compound, system, theory, remark, result
gas-phase ligand exchange RhCp(CO)2 + AlH3 → RhH(CO)2 + AlH2Cp, -, ωB97M-V//ωB97X-D3(BJ), "not checked against measurements; the saddle lies below the separated products; part of the path wasn't followed, so the barrier may be higher", enthalpy of the singlet transition state relative to the separated reactants at 298 K -0.4 kJ mol⁻¹
gas-phase reaction SiH3CH3 → CH4 + SiH2, -, optB88-vdW//PBE0-D3(BJ), the same calculation in ωB97M-V missed its lab check on main-group barriers, enthalpy barrier at 298 K for one step 271.4 kJ mol⁻¹
the gas-phase silylation NiCl2 + SiH4 → Ni(SiH3)Cl + HCl, -, ωB97M-V//ωB97X-D3(BJ), not checked against measurements; the saddle lies below the separated products, activation enthalpy at 298 K relative to the separated reactants on the triplet surface 110.1 kJ mol⁻¹
gas-phase reaction Si(CH3)3(N(CH3)2) + Si(OH)(OSiH3)3 → Si(OH)(CH3)3 + Si(OSiH3)3(N(CH3)2), second reactant: a molecular model of a lone silanol; surface modeled: silica, PW6B95-D3(BJ)//ωB97X-D3(BJ), "not checked against measurements; part of the path wasn't followed, so the barrier may be higher", enthalpy of the singlet transition state relative to the separated reactants at 298 K 59.3 kJ mol⁻¹
homogeneous gas-phase silylation step TaCl5 + SiH4 → Ta(SiH3)Cl4 + HCl, -, CCSD(T)//ωB97X-D3(BJ), "not checked against measurements; its basis overbinds saddles with such heavy atoms, so the barrier is probably too low", enthalpy of the singlet transition state relative to the separated reactants at 298 K 145.5 kJ mol⁻¹
gas-phase reaction BH2N(C(CH3)(NCH(CH3)2))(CH(CH3)2) → CH3CH(CH3)NC(CH3)NC(CH3)CH3 + BH3, -, ωB97M(2)//PBE0-D3(BJ), the same calculation in ωB97M-V missed its lab check on main-group barriers; the saddle lies below the separated products, enthalpy barrier at 298 K for one step 124.6 kJ mol⁻¹
the gas-phase protolysis Ru(EtCp)2 + HCl → Ru(EtCp)Cl + EtCpH, EtCpH: 1-ethylcyclopentadiene, PBE0-D3(BJ)//ωB97X-D3(BJ), the same calculation in ωB97M-V missed its lab check on activation energies; the saddle lies below the separated products, enthalpy of the singlet transition state relative to the separated reactants at 298 K 124.5 kJ mol⁻¹
the gas-phase reaction Ti(C5Me5)(NMe2)3 → Ti(C5Me5)H(NMe2)2 + MeN=CH2, -, PBE0-D3(BJ), not checked against measurements, "one-step enthalpic barrier at 298 K 206.2 kJ mol⁻¹; ΔS‡ (298 K, 1 bar), one step -18 J/(mol K)"
the gas-phase reaction Co(iPr-amd)2 → Co(iPr-amd)(CH3) + CH3CH(CH3)NCNCH(CH3)CH3, "iPr-amd: N,N'-diisopropylacetamidinate", ωB97M-V//PBE0-D3(BJ), "this method missed its lab check on main-group barriers; the saddle lies below the separated products; a bond opens before this saddle, over an unknown barrier", enthalpy barrier at 298 K for one step 236.6 kJ mol⁻¹
gas-phase reaction Al(CH3)2Cp → Al(CH3) + cyclo[CH(CH3)CHCHCHCH], -, r2SCAN-D4//PBE0-D3(BJ), the same calculation in ωB97M-V missed its lab check on main-group barriers, enthalpy barrier at 298 K for one step 298.0 kJ mol⁻¹
the gas-phase reaction B(OMe)3 + NH3 → B(NH2)(OMe)2 + MeOH, -, ωB97M(2)//PBE0-D3(BJ), not checked against measurements; the barrier from the reactants' complex may be much higher, single-step enthalpy of the transition state relative to separated reactants at 298 K 105.9 kJ mol⁻¹
gas-phase oxidative addition IrCp(CO) + SiH2Cl2 → IrH(SiHCl2)Cp(CO), -, PBE0-D3(BJ)//ωB97X-D3(BJ), the same calculation in ωB97M-V missed its lab check on activation energies; strong spin-orbit coupling is left out, activation enthalpy at 298 K relative to the separated reactants on the triplet surface -13.1 kJ mol⁻¹